HSE06-D3//r2SCAN+rVV10 run on CO/fluorinated β-Ga₂O₃(010) (F_t 2.9 nm⁻², F_br 8.7 nm⁻²), adsorbed as the whole molecule, 0.73 per square nanometre (remark: not checked against measurements; the surface is metastable, as it has a lower form) finished: energy of adsorption, negative when adsorption is favorable = -0.75 eV
RPBE ΔSCF on r2SCAN+rVV10 geometries run on bare TiN(100), O atom (bonded to Ti of the surface) of the adsorbed product of the step RuO4 → RuO3* + O*, coverage 0.86 per nm² (remark: its lab check passed, but had no case like this; may be in another magnetic state; the product may have lower forms) finished: binding energy of the O 1s photoemission line (zero at the Fermi level, calibrated using one measured line) = 528.78 eV
HSE06 at r2SCAN's lattice run on theta-alumina, Hᵢ–Hᵢ pair, Cs geometry, charge q = 0 finished: H–H bond length at the defect = 0.738 angstrom
harmonic transition-state theory on optB88-vdW//rev-vdW-DF2 run on the reaction Al(acac)Cl* → AlCl* + acac* on Al/Ni-terminated NiAl(110), acac: acetylacetonate (remark: the same calculation in rev-vdW-DF2 missed its lab check on barriers) finished: lg(k_fwd/s⁻¹) at 200 °C = -4.1, lg(k_fwd/s⁻¹) at 300 °C = -1.1, lg(k_fwd/s⁻¹) at 400 °C = 1.0, log10 of the reverse rate constant in s⁻¹ at 300 °C, per site at unit coverages = 7.5
HSE06 hybrid DFT run on wurtzite Al₀.₇₅Sc₀.₂₅N alloyed with In at 12.5% of the cation sites, stress-free, Al₃₀Sc₁₂In₆N₄₈ SQS supercell, one configuration, monodomain (remark: not checked against measurements) finished: elastic constant C11 = 310 GPa, elastic constant C12 = 141 GPa, elastic constant C13 = 124 GPa, elastic constant C33 = 246 GPa, elastic constant C44 = 95 GPa
PBE0-D3(BJ)//ωB97X-D3(BJ) run on removal of one chlorine atom from an isolated PbCl₄ molecule to leave PbCl₃ (remark: not checked against measurements) finished: energy required to break the bond at T = 0 K = 2.48 eV
r2SCAN-D4//ωB97X-D3(BJ) run on gas-phase dissociative ionization e⁻ + GaEtCl2 → GaCl2⁺ + C2H5 + 2 e⁻ (remark: not checked against measurements) finished: reaction threshold energy from thermochemistry at 0 K = 11.04 eV
transition-state theory on optB88-vdW//r2SCAN+rVV10 run on bare Pt(111), reaction [C4H9S]* + Ru(tmm)(CO)3 → [C4H9S]Ru(tmm)(CO)2* + CO (Ru(tmm)(CO)3 = tricarbonyl(trimethylenemethane)ruthenium) at a full inhibitor layer of butanethiol (bound by BuSH → C4H9S* + ½ H2; 5.4 per nm²), less one molecule per cell,, 1.67 nm² cell, gas at 10 Pa (remark: not checked against measurements; from a constrained structure, not a true saddle; the true top may be higher; with estimated vibrations) finished: lg(k/s⁻¹) for the reaction starting from the adsorbed state, 250 °C = -11.2
r2SCAN-D4//ωB97X-D3(BJ) run on the gas-phase ligand exchange TiF4 + Zn(C2H5)2 → Ti(C2H5)F3 + Zn(C2H5)F (remark: not checked against measurements; the saddle lies below the separated products) finished: singlet TS enthalpy relative to isolated reactants (T = 298 K) = 7.8 kJ/mol
rev-vdW-DF2 run on gaseous Ru(C6H4F3S)(C5H5), from the crystal with space group P-1, 2 formula units per primitive cell finished: dipole moment = 3.92 D, lowest ω_harm = 23 1/cm, ⟨Ru–C⟩ = 2.182 angstrom
r2SCAN+rVV10//rev-vdW-DF2 run on the reaction TaF5* → TaF4* + F* on N-terminated ε-TaN(10-11) (remark: this method puts whole depositions too far uphill) finished: ΔE_rxn (species adsorbed separately) = -1.05 eV
HSE06 hybrid DFT run on free-standing 2H-MoS₂ monolayer with an adsorbed Ge atom (remark: such sites, shapes and spins missed their lab check) finished: total spin magnetization for charge state +2 = 0.0 μB, distance from Ge to the nearest S atom, charge state q = +2 = 2.43 angstrom, Δz of Ge above the outermost atomic plane (q = +2) = 1.53 angstrom, Bader charge of the Ge atom in charge state +2 = 1.07 e, total spin magnetization for charge state +1 = 1 μB, distance from Ge to the nearest S atom, charge state q = +1 = 2.45 angstrom